Within LDA, KScTi$_2$O$_6$ [Amm2] (remark: doubtful) is found to have a conduction-band effective mass of 2.16 mₑ.